bare Ru(0001), bis(cyclopentadienyl)dimethylhafnium adsorbed on a full inhibitor layer of 3-hexyne (bound by hexyne → C6H9* + ½ H2; 3.2 per nm²), less one molecule per cell,, 1.57 nm² cell
functional: r2SCAN+rVV10
minimum Hf(molecule)–H(inhibitor) distance: 3.41 Å
z(Hf, precursor) − z(top heavy atom, undisturbed layer): 3.2 Å
Bader charge of the adsorbate: 0.00 e

half-monolayer Cl adsorbed in the fourfold hollows of Cu(100) (c(2×2) overlayer), reaction Mo(CO)6 → Mo(CO)5* + CO* (and then CO leaves to the gas), A = 1.01 nm² per cell
functional: rev-vdW-DF2//r2SCAN+rVV10
remark: not checked against measurements
reaction energy with the products still adsorbed, referenced to the separated reactants: 0.61 eV
ΔE_r for non-interacting reactants going to non-interacting products: 0.76 eV
desorption energy E_des of the gas-phase product: 0.15 eV

TiN(111), with a full layer of O in the places of the next N, and H on one O in three, reaction O-H* + Ru(C6H6)(chd) → O-Ru(C6H6)(chd·H)* (Ru(C6H6)(chd) = (benzene)(1,3-cyclohexadiene)ruthenium), 0.93 nm² cell, gas at 10 Pa
functional: transition-state theory on optB88-vdW//r2SCAN+rVV10
remark: r2SCAN+rVV10 missed its lab check on sticking probabilities; a lower path may exist; the saddle may be that of another motion
Arrhenius activation energy of the surface reaction starting from the adsorbed state at 250 °C: 1.41 eV
log k (base 10, k in s⁻¹) for the surface reaction from the adsorbed state at 250 °C: -0.2
log10 of the rate constant of the reverse reaction in s⁻¹ at 250 °C: 3.8
log10(forward TOF / s⁻¹) at 250 °C, without the back reaction: -4.7

Si0.5Ge0.5(100)-(2×1), with one H on each dimer atom, reaction Si3H8 → SiH(SiH3)2* + H* (opening one of the surface's Si-Ge bonds), 1.22 nm² cell, gas at 10 Pa
functional: transition-state theory on ωB97M-V//r2SCAN+rVV10
remark: r2SCAN+rVV10 missed its lab check on sticking probabilities; one random arrangement of the alloy; with estimated vibrations
log10 of the net rate per site in s⁻¹ at 150 °C, ignoring competing reactions: -19.4
log10 of the net rate per site in s⁻¹ at 250 °C, ignoring competing reactions: -15.6
log10 of the net rate per site in s⁻¹ at 350 °C, ignoring competing reactions: -13.0
log10 of the net rate per site in s⁻¹ at 450 °C, ignoring competing reactions: -11.2

clean Rh(111), reaction [C5H14NSi]* + Ru(EtCp)2 → EtCp* + [C5H14NSi]Ru(EtCp)* (Ru(EtCp)2 = bis(ethylcyclopentadienyl)ruthenium) at a full inhibitor layer of (dimethylamino)trimethylsilane (bound by SiMe3(NMe2) → SiC5H14N* + ½ H2; 2.0 per nm²), A = 0.99 nm² per cell
functional: rev-vdW-DF2//r2SCAN+rVV10
remark: not checked against measurements; crowded by its periodic images; from a constrained structure, not a true saddle; its electronic state is in doubt; r2SCAN+rVV10's magnetism here may be an artefact
ΔE‡ (from the adsorbed state): 6.21 eV

a-HfO₂ slab with 6.7 surface OH per nm², reaction MoO2Cl2 → MoO2Cl* + Cl* at a full inhibitor layer of bis(dimethylamino)dimethylsilane (bound by SiMe2(NMe2)2 + H* → SiC4H12N* + C2H7N; 1.7 per nm²), less one molecule per cell,, A = 1.19 nm² per cell
functional: optB88-vdW//r2SCAN+rVV10
remark: not checked against measurements; in the adsorbed product the ligand only bridges to the surface; one patch of a glass that a learned potential made
reaction energy with the products still adsorbed, referenced to the separated reactants: -1.43 eV

a-Al₂O₃ slab with 7.2 surface OH per nm², reaction O-[C3H9Si]* + InMe3 → O-InMe2* + [C3H9Si]Me (InMe3 = trimethylindium) at a full inhibitor layer of (dimethylamino)trimethylsilane (bound by SiMe3(NMe2) + H* → SiC3H9* + C2H7N; 2.7 per nm²), less one molecule per cell,, A = 1.11 nm² per cell
functional: optB88-vdW//r2SCAN+rVV10
remark: not checked against measurements; one patch of a glass that a learned potential made; the slab has a lower form
ΔE‡ relative to the separated reactants: 1.79 eV
ΔE‡ (from the adsorbed state): 3.15 eV
reaction energy with the products still adsorbed, referenced to the separated reactants: -0.57 eV
ΔE_r for non-interacting reactants going to non-interacting products: 0.17 eV

Si-H/NH-terminated β-Si₃N₄(0001) (6.0 and 6.0 nm⁻², respectively), reaction Si-H* + Ru(tmm)(CO)3 → Si-Ru(CO)3(tmm·H)* (Ru(tmm)(CO)3 = tricarbonyl(trimethylenemethane)ruthenium), A = 1.50 nm², P = 10 Pa
functional: transition-state theory on ωB97M-V//r2SCAN+rVV10
remark: r2SCAN+rVV10 missed its lab check on sticking probabilities; from a constrained structure, not a true saddle; with estimated vibrations
log k (base 10, k in s⁻¹) for the surface reaction from the adsorbed state at 250 °C: -14.4